- Sr3Ge2B6O16 (space group P-1, No. 2), oxygen-site nitrogen (NO), site multiplicity 2, Wyckoff letter i, coordinates 0.29, 0.96, 0.69: HSE06 (0/1+) level relative to the valence band maximum 1.38 eV, (0/1+) level's depth below the conduction band minimum 5.23 eV, (1−/0) level relative to the valence band maximum 2.39 eV, (1−/0) level's depth below the conduction band minimum 4.21 eV